Relaxed structures from a DFT study of Be on Ga's site at the perfect basal screw dislocation in GaN (P63mc)

They can include metastable forms and reference structures, such as a clean host or a free molecule. Learned potentials proposed many of the starting structures, and made any amorphous part.

The defect in the dipole's cell (BeGa287N288, charge -1), relaxed in r2SCAN:
576
Lattice="16.6421 -15.5336 1.5917 16.5744 15.5336 -1.592 0 0 12.7345" pbc="T T T"
N 23.271 7.443 -0.687
Ga 10.365 8.084 -0.626
N 12.205 7.45 -0.474
Ga 21.427 8.071 -0.528
N 21.435 10.034 -0.499
Ga 12.209 10.67 -0.487
N 21.431 4.877 -0.412
Ga 12.221 5.5 -0.417
N 17.739 7.455 -0.411
Ga 15.902 8.087 -0.401
N 15.899 10.04 -0.402
Ga 17.74 10.673 -0.4
N 15.907 4.866 -0.316
Ga 17.751 5.5 -0.334
N 17.734 12.627 -0.323
Ga 15.895 13.264 -0.298
N 12.206 2.262 -0.184
Ga 15.907 2.915 -0.152
N 17.734 2.277 -0.147
N 15.931 -0.316 0.136
Ga 17.764 0.336 0.106
N 21.442 -0.316 0.193
Ga 12.244 0.317 0.18
N 3.86 2.273 0.208
Ga 29.733 2.912 0.192
N 17.771 -2.901 0.322
Ga 15.935 -2.264 0.298
Ga 23.243 0.361 0.251
N 12.248 -2.918 0.389
Ga 21.462 -2.259 0.415
N 10.431 -0.325 0.378
N 26 2.249 0.356
Ga 10.415 -2.271 0.532
N 23.298 -2.891 0.63
Ga 7.611 2.902 0.563
N 7.613 4.852 0.612
Ga 26.048 5.487 0.626
N 10.405 -5.5 0.653
Ga 23.308 -4.842 0.655
N 27.011 -5.499 0.941
Ga 6.699 -4.858 0.936
Ga 24.2 8.081 0.882
N 6.691 -2.898 0.964
Ga 24.21 2.904 1.027
N 24.221 4.855 0.981
Ga 9.444 5.49 0.965
N 9.43 7.443 0.952
Ga 27.018 -2.265 1.063
N 20.501 7.458 1.087
Ga 13.136 8.086 1.124
N 13.137 10.035 1.111
Ga 20.506 10.671 1.109
N 28.853 -2.918 1.205
Ga 4.854 -2.276 1.174
N 27.038 -0.324 1.221
N 9.394 2.247 1.244
N 13.148 4.86 1.198
Ga 20.505 5.504 1.175
N 14.975 7.453 1.192
Ga 18.663 8.088 1.173
N 18.663 10.043 1.185
Ga 14.975 10.674 1.191
Ga 6.645 0.347 1.317
N 18.664 4.872 1.271
Ga 14.987 5.501 1.262
N 14.973 12.624 1.279
Ga 18.658 13.263 1.276
N 4.838 -0.322 1.39
Ga 28.844 0.319 1.415
N 20.475 2.28 1.375
Ga 13.143 2.912 1.397
Ga 18.655 2.92 1.424
N 32.535 -0.319 1.457
Ga 1.147 0.326 1.481
N 14.974 2.272 1.459
N 14.997 -13.263 1.723
N 18.686 -0.313 1.728
Ga 15.006 0.325 1.709
Ga 20.512 0.35 1.735
Ga 18.678 -12.613 1.752
N 13.178 -0.322 1.787
N 28.811 2.263 1.778
Ga 4.794 2.925 1.84
N 18.698 -10.662 1.912
Ga 15.012 -10.031 1.92
N 15.011 -2.908 1.906
Ga 18.695 -2.26 1.906
Ga 26.98 2.906 1.945
N 13.179 -10.674 1.985
Ga 20.534 -10.02 1.999
N 15.01 -8.08 1.993
Ga 18.695 -7.436 2.009
N 18.699 -5.487 1.999
Ga 15.011 -4.857 1.993
N 20.532 -2.899 2.011
Ga 13.174 -2.271 1.954
N 24.298 -0.311 2.022
Ga 9.448 0.317 1.961
N 6.59 2.24 2.025
N 20.535 -8.072 2.096
Ga 13.167 -7.448 2.06
N 13.173 -5.499 2.075
Ga 20.54 -4.848 2.072
N 9.466 -8.091 2.234
N 9.465 -2.907 2.166
Ga 24.246 -2.249 2.232
N 26.997 4.852 2.179
Ga 6.663 5.491 2.193
Ga 24.235 -7.446 2.302
N 24.241 -5.493 2.27
Ga 9.472 -4.86 2.257
N 7.635 -5.494 2.507
Ga 26.079 -4.854 2.52
Ga 7.641 -2.261 2.545
N 23.269 7.444 2.496
N 26.071 -2.906 2.613
N 10.389 4.851 2.598
Ga 23.27 5.486 2.583
Ga 10.365 8.084 2.558
N 12.206 7.45 2.709
Ga 21.431 8.086 2.664
N 21.436 10.043 2.687
Ga 12.209 10.67 2.697
N 3.922 -2.906 2.765
Ga 29.776 -2.271 2.823
N 7.688 -0.315 2.757
Ga 26.048 0.322 2.822
N 23.2 2.248 2.752
Ga 10.382 2.907 2.834
N 21.429 4.88 2.773
Ga 12.223 5.499 2.767
N 17.737 7.458 2.774
Ga 15.899 8.089 2.784
N 15.899 10.041 2.782
Ga 17.739 10.677 2.785
Ga 21.402 2.927 2.933
N 15.905 4.866 2.869
Ga 17.745 5.506 2.856
N 17.733 12.629 2.861
Ga 15.894 13.265 2.887
N 2.077 -0.318 3.047
N 29.783 -0.323 2.991
Ga 3.901 0.336 3.031
N 12.208 2.263 3.001
N 17.729 2.278 3.047
Ga 15.9 2.916 3.037
Ga 31.605 0.322 3.067
N 17.755 -13.26 3.321
Ga 15.922 -12.619 3.33
N 15.931 -0.316 3.32
Ga 17.763 0.333 3.295
N 21.443 -0.314 3.386
Ga 12.245 0.318 3.365
N 3.859 2.273 3.391
Ga 29.739 2.912 3.379
N 15.938 -10.669 3.498
Ga 17.773 -10.024 3.51
N 17.771 -2.9 3.508
Ga 15.934 -2.264 3.482
Ga 23.248 0.358 3.451
N 25.999 2.249 3.535
N 21.463 -10.658 3.592
Ga 12.25 -10.035 3.602
N 17.773 -8.075 3.594
Ga 15.932 -7.441 3.584
N 15.936 -5.491 3.587
Ga 17.775 -4.849 3.583
N 12.248 -2.918 3.573
Ga 21.462 -2.261 3.603
N 10.432 -0.325 3.562
N 12.242 -8.083 3.66
Ga 21.465 -7.438 3.703
N 21.469 -5.487 3.682
Ga 12.245 -4.866 3.672
Ga 10.415 -2.27 3.716
Ga 7.611 2.903 3.746
Ga 10.398 -7.453 3.811
N 10.406 -5.499 3.837
Ga 23.308 -4.843 3.84
N 23.298 -2.891 3.814
N 7.613 4.852 3.795
Ga 26.049 5.487 3.812
N 23.302 -8.089 3.873
N 27.011 -5.499 4.125
Ga 6.701 -4.853 4.121
N 6.691 -2.895 4.148
Ga 9.444 5.491 4.148
N 9.43 7.444 4.136
Ga 24.201 8.081 4.068
Ga 27.017 -2.265 4.247
Ga 24.209 2.903 4.226
N 24.222 4.855 4.163
N 20.5 7.462 4.271
Ga 13.135 8.086 4.309
N 13.136 10.035 4.295
Ga 20.505 10.673 4.296
N 28.852 -2.918 4.388
Ga 4.854 -2.276 4.357
N 27.035 -0.323 4.406
N 9.394 2.247 4.427
N 13.148 4.86 4.382
Ga 14.986 5.502 4.449
Ga 20.504 5.508 4.371
N 14.974 7.454 4.376
Ga 18.662 8.091 4.359
N 18.663 10.044 4.368
Ga 14.974 10.674 4.376
Ga 6.645 0.347 4.501
N 18.664 4.875 4.454
N 14.972 12.625 4.463
Ga 18.658 13.264 4.461
N 4.838 -0.322 4.574
N 32.535 -0.319 4.642
Ga 28.843 0.319 4.599
N 14.977 2.274 4.648
N 20.475 2.283 4.579
Ga 13.144 2.912 4.584
Ga 18.654 2.923 4.622
Ga 1.147 0.326 4.665
N 15.001 -13.263 4.908
Ga 18.678 -12.613 4.936
N 18.687 -0.311 4.913
Ga 15.008 0.325 4.896
Ga 20.512 0.352 4.933
N 13.18 -0.322 4.972
N 28.81 2.264 4.961
Ga 4.794 2.925 5.024
N 18.698 -10.662 5.095
Ga 15.014 -10.031 5.104
N 15.012 -2.907 5.091
Ga 13.174 -2.271 5.138
Ga 18.695 -2.257 5.092
Ga 9.448 0.317 5.144
Ga 26.977 2.906 5.132
N 13.181 -10.674 5.17
Ga 20.534 -10.02 5.183
N 15.01 -8.08 5.177
Ga 13.168 -7.448 5.245
Ga 18.696 -7.434 5.193
N 18.7 -5.485 5.184
Ga 15.012 -4.856 5.178
N 20.532 -2.894 5.198
N 24.294 -0.31 5.202
N 6.59 2.24 5.208
N 20.534 -8.072 5.279
N 13.174 -5.498 5.259
Ga 20.541 -4.844 5.258
N 9.464 -2.907 5.349
N 9.466 -8.091 5.417
Ga 9.472 -4.86 5.442
Ga 24.244 -2.248 5.418
N 26.996 4.851 5.364
Ga 6.663 5.49 5.377
Ga 24.235 -7.444 5.487
N 24.24 -5.49 5.455
N 7.635 -5.494 5.691
Ga 26.078 -4.853 5.704
Ga 7.641 -2.26 5.73
N 23.269 7.443 5.678
Ga 10.365 8.086 5.742
N 26.069 -2.905 5.797
N 10.388 4.851 5.781
Ga 23.268 5.483 5.769
N 3.922 -2.904 5.949
N 7.688 -0.314 5.941
N 23.197 2.25 5.926
Ga 12.221 5.5 5.95
N 12.205 7.451 5.893
Ga 21.43 8.079 5.854
N 21.435 10.04 5.871
Ga 12.207 10.671 5.881
Ga 29.775 -2.271 6.008
Ga 26.045 0.327 6.009
Ga 10.381 2.907 6.016
N 21.43 4.88 5.954
Ga 17.748 5.505 6.046
N 17.737 7.459 5.957
Ga 15.9 8.089 5.968
N 15.899 10.041 5.966
Ga 17.739 10.675 5.971
N 17.733 12.629 6.045
N 15.907 4.866 6.053
Ga 15.894 13.264 6.07
N 2.077 -0.318 6.231
N 29.78 -0.322 6.176
Ga 3.901 0.336 6.215
N 12.206 2.263 6.183
N 17.745 2.284 6.246
Ga 15.912 2.916 6.228
Ga 21.397 2.927 6.162
Ga 31.603 0.321 6.251
N 17.756 -13.26 6.506
Ga 15.923 -12.619 6.515
N 15.935 -0.313 6.505
Ga 12.244 0.318 6.548
Ga 17.77 0.34 6.487
N 21.438 -0.3 6.58
Ga 23.244 0.367 6.63
N 3.86 2.273 6.575
Ga 29.737 2.911 6.564
N 15.939 -10.669 6.683
Ga 17.773 -10.025 6.693
N 17.773 -2.897 6.694
Ga 15.936 -2.261 6.667
N 10.432 -0.325 6.745
N 25.987 2.25 6.716
N 21.463 -10.658 6.776
Ga 12.25 -10.036 6.786
N 12.241 -8.084 6.843
N 17.773 -8.075 6.777
Ga 15.933 -7.44 6.768
N 15.937 -5.491 6.771
Ga 17.776 -4.846 6.768
N 12.248 -2.918 6.757
Ga 21.458 -2.246 6.795
Ga 21.466 -7.438 6.886
N 21.47 -5.488 6.865
Ga 12.245 -4.866 6.856
Ga 10.415 -2.271 6.9
Ga 7.611 2.902 6.93
Ga 10.397 -7.454 6.997
N 10.406 -5.5 7.02
Ga 23.307 -4.837 7.025
N 23.295 -2.884 7.001
N 7.613 4.852 6.979
Ga 26.041 5.483 6.997
N 23.302 -8.09 7.056
N 27.01 -5.497 7.309
Ga 6.7 -4.856 7.306
N 6.691 -2.897 7.332
N 24.219 4.853 7.347
Ga 9.444 5.491 7.332
N 9.43 7.443 7.319
Ga 24.197 8.072 7.255
Ga 27.014 -2.263 7.432
Ga 24.169 2.901 7.433
Ga 4.854 -2.276 7.542
N 20.502 7.448 7.457
Ga 13.135 8.087 7.492
Ga 18.668 8.083 7.544
N 13.136 10.036 7.478
Ga 20.505 10.671 7.48
N 28.85 -2.917 7.572
N 27.029 -0.322 7.592
N 9.393 2.247 7.61
N 13.147 4.86 7.565
N 18.664 4.878 7.638
Ga 14.986 5.502 7.631
Ga 20.52 5.479 7.578
N 14.973 7.454 7.559
N 18.664 10.04 7.552
Ga 14.974 10.674 7.559
N 14.972 12.625 7.646
Ga 18.658 13.263 7.645
Ga 6.645 0.347 7.685
N 4.838 -0.322 7.758
N 32.535 -0.319 7.825
Ga 1.146 0.326 7.849
Ga 28.838 0.319 7.784
N 14.971 2.272 7.828
N 20.533 2.337 7.833
Ga 13.141 2.913 7.765
Ga 18.703 2.925 7.824
N 15 -13.263 8.092
Ga 18.678 -12.613 8.12
N 18.702 -0.299 8.098
Ga 15.006 0.326 8.078
Ga 20.528 0.416 8.137
N 28.804 2.264 8.144
N 13.179 -0.322 8.155
Ga 4.794 2.925 8.208
N 18.698 -10.663 8.279
Ga 15.014 -10.031 8.288
N 15.011 -2.908 8.273
Ga 13.174 -2.271 8.322
Ga 18.704 -2.246 8.276
Ga 9.447 0.317 8.328
Ga 26.966 2.904 8.308
N 13.181 -10.674 8.354
Ga 20.535 -10.02 8.366
N 15.01 -8.08 8.36
Ga 13.168 -7.448 8.428
Ga 18.696 -7.436 8.376
N 13.174 -5.499 8.442
N 18.699 -5.488 8.367
Ga 15.012 -4.856 8.361
Ga 20.539 -4.848 8.44
N 20.532 -2.902 8.38
N 24.284 -0.293 8.386
N 6.59 2.24 8.392
N 20.535 -8.073 8.462
N 9.464 -2.909 8.533
N 26.995 4.849 8.547
N 9.465 -8.093 8.601
N 24.24 -5.492 8.637
Ga 9.471 -4.862 8.625
Ga 24.238 -2.235 8.607
Ga 6.664 5.49 8.56
Ga 24.235 -7.445 8.67
N 7.635 -5.499 8.875
Ga 26.076 -4.849 8.887
Ga 7.641 -2.261 8.913
N 23.264 7.428 8.863
Ga 10.365 8.086 8.925
N 26.064 -2.9 8.981
N 10.388 4.85 8.964
Ga 23.232 5.45 8.952
Ga 21.431 8.077 9.032
N 3.921 -2.905 9.133
N 7.688 -0.315 9.124
N 23.085 2.302 9.099
N 21.434 4.767 9.125
Ga 12.221 5.5 9.133
N 12.205 7.451 9.076
N 17.736 7.456 9.141
N 15.899 10.041 9.149
N 21.436 10.039 9.054
Ga 12.208 10.671 9.064
Ga 29.775 -2.27 9.19
Ga 26.03 0.328 9.197
Ga 10.38 2.907 9.2
Be 21.43 2.955 9.187
N 15.903 4.867 9.236
Ga 17.747 5.501 9.225
Ga 15.9 8.088 9.151
Ga 17.741 10.672 9.154
N 17.734 12.627 9.228
Ga 15.895 13.264 9.253
N 2.077 -0.318 9.415
N 29.781 -0.322 9.358
Ga 3.901 0.336 9.399
Ga 31.604 0.322 9.434
N 12.206 2.262 9.366
N 17.724 2.276 9.41
Ga 15.905 2.917 9.404
N 17.756 -13.26 9.689
Ga 15.922 -12.619 9.699
N 15.931 -0.317 9.686
N 21.439 -0.33 9.749
Ga 12.244 0.317 9.731
Ga 17.764 0.337 9.661
Ga 29.733 2.912 9.746
Ga 15.936 -2.264 9.849
Ga 23.198 0.427 9.77
N 3.86 2.273 9.759
N 15.938 -10.669 9.866
Ga 17.773 -10.025 9.877
Ga 17.776 -4.847 9.949
N 12.248 -2.919 9.94
N 17.773 -2.899 9.873
N 10.431 -0.326 9.928
N 25.969 2.253 9.893
N 21.464 -10.658 9.959
Ga 12.247 -10.037 9.969
N 12.241 -8.084 10.027
N 17.772 -8.076 9.96
Ga 15.932 -7.441 9.952
N 15.936 -5.491 9.954
N 21.47 -5.49 10.048
Ga 12.245 -4.867 10.039
Ga 21.463 -2.259 9.972
Ga 21.466 -7.439 10.069
Ga 10.414 -2.271 10.083
Ga 7.611 2.902 10.114
N 23.302 -8.091 10.24
Ga 10.397 -7.455 10.178
N 10.406 -5.5 10.204
Ga 23.308 -4.841 10.207
N 23.298 -2.893 10.184
N 7.613 4.852 10.163
Ga 26.039 5.485 10.176
Ga 24.197 8.072 10.429
N 27.01 -5.497 10.491
Ga 6.7 -4.857 10.488
N 6.691 -2.897 10.515
N 24.218 4.859 10.532
Ga 9.444 5.491 10.515
N 9.43 7.443 10.503
Ga 27.016 -2.261 10.614
Ga 24.144 2.911 10.55
N 20.506 7.431 10.63
Ga 4.854 -2.276 10.725
N 13.147 4.86 10.749
Ga 20.527 5.447 10.691
N 14.974 7.453 10.743
Ga 13.135 8.087 10.675
Ga 18.673 8.075 10.724
N 13.136 10.035 10.661
N 18.666 10.036 10.736
Ga 14.975 10.674 10.742
Ga 20.505 10.67 10.662
N 28.851 -2.916 10.755
N 27.035 -0.319 10.77
N 9.393 2.247 10.794
N 18.666 4.869 10.819
Ga 14.985 5.501 10.814
N 14.973 12.624 10.829
Ga 18.658 13.263 10.828
N 4.838 -0.322 10.941
Ga 6.645 0.347 10.868
N 20.508 2.292 10.856
Ga 13.141 2.912 10.948
N 32.535 -0.319 11.008
Ga 1.147 0.326 11.032
Ga 28.841 0.321 10.965
N 14.97 2.272 11.01
Ga 18.699 2.911 10.959
N 14.997 -13.263 11.275
Ga 18.678 -12.613 11.303
N 13.178 -0.323 11.338
N 18.689 -0.313 11.277
Ga 15.005 0.324 11.26
Ga 20.511 0.389 11.271
N 28.798 2.266 11.325
Ga 4.794 2.925 11.391
N 13.18 -10.674 11.537
N 18.698 -10.663 11.463
Ga 15.013 -10.031 11.471
Ga 20.535 -10.021 11.55
N 15.01 -8.08 11.543
N 18.698 -5.488 11.55
Ga 15.011 -4.857 11.544
N 15.011 -2.908 11.457
Ga 13.174 -2.271 11.505
Ga 18.699 -2.255 11.457
Ga 9.447 0.317 11.511
Ga 26.957 2.905 11.487
N 20.535 -8.073 11.646
Ga 13.167 -7.449 11.611
Ga 18.695 -7.436 11.559
N 13.173 -5.499 11.626
Ga 20.539 -4.85 11.623
N 20.531 -2.904 11.563
N 24.304 -0.307 11.57
N 6.59 2.24 11.576
N 9.464 -2.909 11.717
N 26.992 4.851 11.728
Ga 6.664 5.49 11.744
N 9.465 -8.092 11.784
N 24.242 -5.493 11.821
Ga 9.47 -4.862 11.808
Ga 24.246 -2.241 11.782
Ga 24.235 -7.446 11.853
N 7.634 -5.499 12.057
Ga 26.078 -4.852 12.071
Ga 7.64 -2.261 12.096
N 10.388 4.85 12.148
Ga 23.268 5.484 12.131
N 26.071 -2.905 12.164
N 3.922 -2.906 12.316
N 7.688 -0.315 12.308
N 23.198 2.247 12.299
Ga 29.776 -2.27 12.373
Ga 26.042 0.321 12.375
Ga 10.381 2.907 12.384
Ga 21.394 2.92 12.424
N 29.782 -0.321 12.54
N 2.077 -0.318 12.598
Ga 3.901 0.336 12.582
Ga 31.605 0.322 12.617
N 17.755 -13.26 12.873
Ga 15.922 -12.619 12.881
N 15.938 -10.669 13.049
N 21.463 -10.658 13.143
Ga 17.773 -10.025 13.06
N 17.772 -8.076 13.144
Ga 15.932 -7.441 13.135
N 15.936 -5.492 13.138
Ga 17.775 -4.849 13.132
Ga 12.246 -10.037 13.152
N 12.24 -8.084 13.21
N 21.47 -5.49 13.232
Ga 12.245 -4.866 13.223
Ga 21.466 -7.439 13.253
N 23.302 -8.091 13.424
Ga 10.397 -7.454 13.361
